First-principles data

Task: estimate the DFT-r2SCAN result for Rb2BaMgF6 [P21/c].
Answer: volume 17.9 Å³ per atom

Task: estimate the r2SCAN+U result for Fe2GeO5 [#2].
Answer: elastic constant (C44) 67.9 GPa, elastic constant (C55) 94.9 GPa, elastic constant (C66) 58.9 GPa, elastic constant (C14) 5.0 GPa, elastic constant (C15) -14.1 GPa and elastic constant (C16) -7.4 GPa

Q: What does r2SCAN+rVV10 give for ordered YTe0.8Se0.2 [#139] (remark: metallic, and in good metals electrons carry most of the heat)?
A: The bulk over shear modulus is 2.29, the longitudinal sound speed is 4.14 km/s, the transverse sound speed is 2.17 km/s, the mean sound speed is 2.43 km/s, the Debye temperature is 239 K and the minimum lattice thermal conductivity is 0.51 W/(m K).

Task: estimate the r2SCAN+rVV10 result for C10H10Cl2 [#4].
Answer: distance to the next valence band 0.12 eV